First-principles data

Task: estimate the r²SCAN result for Al on C's site next to a vacancy of C in C (Fd-3m) (net spin 2 μB at charge -1 and 1 μB at charge -2) (remark: such energies were too low in their lab check).
Answer: vertical electron photoionization energy of the defect in charge state -2 1.98 eV and vertical PL energy, valence band hole captured by the defect at q = -2 2.38 eV

Q: What does r2SCAN on r2SCAN+rVV10 geometries give for a surface Cl atom (bonded to Si, and to Al of the adsorbate; 0.2 Å below the adsorbate-free surface's top heavy atom) beside reacted AlHMe2 (split into CH4AlCl (with Cl from the slab, on Cl) and CH3 (on Si)) on Si(100)-(2×1), with one Cl on each dimer atom (coverage 0.85 per nm²) (remark: other products may be lower)?
A: The Bader charge on Cl in the ground state is -0.79 e and the Bader charge on core-ionised Cl, counting the hole's positive charge is -0.10 e.

Q: What does DD-PBE0 on HSE06 geometries give for Pt on Si's site in 3C-SiC (F-43m) (3C polytype, charge +1, spin 1/2, about C1 symmetry, nucleus: Si with 4 C at 1.88 to 1.90 Å, 3.15 Å from the atom with the most spin) (remark: the isotropic part lacks core polarization)?
A: The A_iso(²⁹Si) is -16.0 MHz and the ²⁹Si anisotropic HFCC A_aniso (A∥ = A_iso + 2A_aniso) is -1.47 MHz.

Task: estimate the optB88-vdW//rev-vdW-DF2 result for Al(CH3)2 adsorbed on Al/Cu-terminated θ-CuAl2(101) (remark: the same calculation in rev-vdW-DF2 missed its lab check).
Answer: formation energy with Al(s), CH4(g) and H2(g) as reference states 0.37 eV

Task: estimate the r2SCAN+rVV10 result for zinc and molybdenum co-doped ZrO2, monoclinic P21/c polymorph, 6.25% and 6.25% of cation sites respectively (no applied stress, one SQS realization with cell contents Zr28Zn2Mo2O64).
Answer: beta angle of the monoclinic unit cell 98.9 deg and volume/cation 34.63 Å^3

Q: What does r2SCAN with HSE06 band edges give for Sc on Ta's site in Ta3N5 (Cmcm) (on the 4c site with 6 N neighbours at a mean 2.08 Å, with chemical potentials relative to the elements of -3.73 eV for Sc and -1.68 eV for Ta) (remark: not checked against measurements)?
A: The charge-state +3 formation energy (EF at the VB maximum) is 0.64 eV, the charge-state +2 formation energy (EF at the VB maximum) is 1.36 eV, the charge-state +1 formation energy (EF at the VB maximum) is 2.57 eV and the charge-state 0 formation energy (EF at the VB maximum) is 3.98 eV.

Q: What does HISS give for a Ga vacancy near the interface of SiO2 on GaN(1-100) (1.5 Å into the GaN from interface 2, at a site bonded to 4 N) (remark: one site in one model; the same calculation in HSE06 missed its lab check)?
A: The thermodynamic charge-state transition energy (0/-1) from the valence band top of GaN is 1.79 eV and the thermodynamic charge-state transition energy (-1/-2) from the valence band top of GaN is 2.20 eV.

Q: What does r2SCAN on HSE06 geometries give for Os on Sn's site in rutile SnO2 (P42/mnm) (charge +1, spin 3/2, about D2h symmetry, nucleus: O with 1 Os at 1.96 Å and 2 Sn at 2.11 to 2.13 Å, 1.96 Å from the atom with the most spin, mean of 4 alike)?
A: The e²qQ/h for ¹⁷O is 5.88 MHz and the spin-up minus spin-down electron count in the atom's Voronoi cell is 0.141 electrons.

Q: What does PBEsol on HSE06 geometries give for a Ga–N defect pair (Ga(Al)–N(i)) in 2H-aluminum nitride (charge +1, spin 1, about Cs symmetry, nucleus: Al with 4 N at 1.85 to 1.90 Å, 1.9 Å from the atom with the most spin) (remark: the isotropic part lacks core polarization)?
A: The a_iso(²⁷Al) is 23.5 MHz and the axial part b of the aluminum-27 hyperfine interaction (A∥ = A_iso + 2b) is 4.27 MHz.

Task: estimate the HSE06 on r2SCAN+rVV10 geometries result for layered hexagonal (held flat) Zn0.67Mg0.33O with Se on 4.17% of the anion sites (stress-free, one quasi-random Zn32Mg16O46Se2 cell) (remark: this method missed its lab check).
Answer: theoretical Eg (counting any defect levels) 2.6 eV

Q: What does rev-vdW-DF2 give for the band of the O-H stretch of OH bonded to Si (one mode per cell) at the reacting site before the step O-SiMe3* + BCl3 → O-BCl2* + SiMe3Cl (earlier: SiMe3(NMe2) binds at O-H and loses NMe2 as HNMe2) on α-cristobalite SiO2(101) with 4.9 single silanols per nm² (1.6 nm² cell) (remark: such values missed their lab check in r2SCAN+rVV10)?
A: The harmonic vibrational wavenumber ν̃ is 3653 1/cm.

Task: estimate the HSE06-D3(BJ)//r2SCAN+rVV10 result for the etch step (*Ge)GeCl3 + *Si-Cl → *Ge-*Si + GeCl4(g), where the two that stay were already bonded before the step (GeCl4 leaving, with a neighbour's Cl; once the site has reacted with 2 HCl) on (2×1) Si0.5Ge0.5(100) with one chlorine atom chemisorbed on each atom of the surface dimers (site: Ge, initial bonds (Å): Cl 2.15, Cl 2.15, Cl 2.16, Ge 2.49, bond broken: 2.49 Å, cell area: 1.22 nm²) (remark: r2SCAN+rVV10 missed its lab check on barriers; includes the strain of a crowded layer; its electronic state is in doubt; one random arrangement of the alloy).
Answer: activation energy Ea 1.73 eV

Task: estimate the TASK on r2SCAN+rVV10 geometries result for a shorted capacitor of wurtzite Al0.67Sc0.33N (0001) on Pt(111) and under Hf-ended HfN(111) (8 cation planes thick, ordered alloy with zigzag chains of the rarer cation, fcc Pt and rock-salt HfN strained to fit the film, abrupt single-domain model, polarized away from the top interface) (remark: the same calculation in HSE06 missed its lab check).
Answer: electron Schottky barrier height with polarization pointing away from the interface 1.17 eV, electron Schottky barrier height with polarization pointing toward the interface 2.75 eV, hole injection barrier at the electrode from which the polarization points away 2.87 eV and φBp at the interface where P points from the film into the electrode 1.30 eV

Task: estimate the r2SCAN with HSE06 band edges result for Se replacing O (SeO) in orthorhombic strontium bismuth tantalate (Cmc21, #36) (Wyckoff 8b site, 1-fold coordinated by Ta, mean neighbour distance 1.89 Å) (remark: an unsure finite-size correction; the host's gap is unsure).
Answer: E(6+/0) - E_VBM 2.05 eV and E_CBM - E(6+/0) 1.72 eV

Q: What does r²SCAN give for an O atom (bonded to 2 In and 1 Zn; to 2 In, 1 Ga and 1 Zn without the defect; 2.78 Å from the defect) at interstitial H (charge -1; as H on metal; nearest metals Ga at 1.7 Å, Zn at 1.7 Å, Ga at 2.4 Å, In at 2.9 Å and In at 2.9 Å) in amorphous In-Ga-Zn oxide (In:Ga:Zn = 3:2:1) (remark: not checked against measurements; a learned potential made the glass; usually not the lowest form at this charge; without the cell's charged background, about 0.2 eV higher per unit of positive charge; with the core hole its sign may differ)?
A: The initial-state O 1s binding energy relative to the average for oxygen in the defect-free film is -0.20 eV and the initial-state contribution to the O 1s binding energy shift, referenced to the same atom with no defect present is -0.15 eV.

Q: What does PBE0-D3(BJ)//ωB97X-D3(BJ) give for the reactant complex of the gas-phase protolysis W(CH3O)3Cl2 + CH3OH → W(CH3O)4Cl + HCl (doublet) (remark: not checked against measurements; strong spin-orbit coupling is left out)?
A: The H_rel (298 K, separated reactants as zero) is -80.2 kJ mol⁻¹.

Q: What does r²SCAN give for a Be–Ca defect pair (BeGa–CaGa) in monoclinic gallium oxide (lowest formation energy configuration for each q) (remark: not checked against measurements)?
A: The relaxation volume ΔV_rel of the 0 charge state is 7.0 Å^3, the biaxial strain coefficient of the formation energy, (001) plane, tensile strain positive, charge state q = 0 is -169 meV/% and the strain derivative of the defect formation energy under uniaxial tension along [100], charge state 0 is -67 meV/%.

Task: estimate the HSE06 on r2SCAN geometries result for a Ga atom (bonded to 4 O; 3.78 Å from the defect) at interstitial H (charge +1; as a hydroxyl; nearest metals Zn at 2.4 Å, Ga at 2.6 Å, In at 2.7 Å, Ga at 2.9 Å and Ga at 3.3 Å) in amorphous multicomponent oxide with In, Ga and Zn cations in a mole ratio of 1:4:1 (remark: such values missed their lab check; a learned potential made the glass).
Answer: ⁷¹Ga C_Q 23.3 MHz

Task: estimate the PBEsol on r2SCAN geometries result for a single interstitial Ti atom in a-WSi2 (relaxed from the largest voids, site-averaged) (remark: the same calculation in r2SCAN missed its lab check; a learned potential made the glass; single hops understate the barrier to diffusion).
Answer: solution energy at the saddle point of the lowest-barrier hop, relative to bulk Ti 0.07 eV

Q: What does r2SCAN+rVV10 with HSE06 band edges give for Pt replacing Zn (PtZn) in ordered Mg0.5Zn0.5Se (P-4m2, #115) (chemically ordered alloy) (remark: spin-orbit coupling matters here, and is left out; less sure for a partly filled d or f shell; a charge may not be stable; the host's gap may be too narrow)?
A: The E(2+/1+) - E_VBM is 0.03 eV and the E_CBM - E(2+/1+) is 2.91 eV.

Q: What does one-shot HSE06 on r2SCAN+rVV10 orbitals and geometries give for a free-standing (011) slab of nonpolar orthorhombic (Pbcn) ZrO2 with 8 cation layers (indexed with a = 5.0 Å, b = 5.6 Å, c = 5.2 Å, coverage of 2 H2O per 38 Å² on each surface) (remark: not checked against measurements; the Pbcn crystal isn't quite a minimum; the bare film is only metastable; it may have no barrier to the lower form; sensitive to the arrangement of H; only metastable)?
A: The IP − IP_bare (each from the bulk valence band edge and averaged over both faces) is 0.84 eV.

Q: What does r2SCAN+rVV10 with HSE06 band edges give for W replacing Cd (WCd) in ordered Mg0.75Cd0.25Te (P-43m, #215) (ordered phase of the alloy, optimal growth conditions for incorporation, chemical potentials of 0 eV (W) and -0.86 eV (Cd) relative to their elemental references) (remark: not checked against measurements)?
A: The charge-state +2 formation energy (EF at the VB maximum) is 1.38 eV, the charge-state +1 formation energy (EF at the VB maximum) is 2.37 eV, the charge-state 0 formation energy (EF at the VB maximum) is 4.49 eV, the charge-state -1 formation energy (EF at the VB maximum) is 6.47 eV, the charge-state -2 formation energy (EF at the VB maximum) is 9.70 eV and the formation energy (EF = Eg/2) is 3.75 eV.

Q: What does r2SCAN-D4//ωB97X-D3(BJ) give for the gas-phase protolysis Zr(N(CH3)2)4 + CH3OH → Zr(N(CH3)2)3(CH3O) + HN(CH3)2 (remark: the same calculation in ωB97M-V missed its lab check on transition metals' reaction enthalpies)?
A: The ΔHr(T = 298 K) is -71.9 kJ mol⁻¹.

Q: What does r²SCAN give for an O atom (bonded to 2 In, 1 Ga and 1 Zn; 2.93 Å from the defect) at an O vacancy (charge 0; the missing O was bonded to 2 In, 1 Ga and 1 Zn; nearest metals In at 1.8 Å, Zn at 1.9 Å, In at 2.3 Å, Zn at 3.2 Å and Ga at 3.2 Å) in amorphous multicomponent oxide with In, Ga and Zn cations in a mole ratio of 1:3:2 (remark: such values missed their lab check; a learned potential made the glass; includes a lasting rearrangement of the glass)?
A: The ¹⁷O C_Q is 2.47 MHz and the quadrupole asymmetry parameter η is 0.69.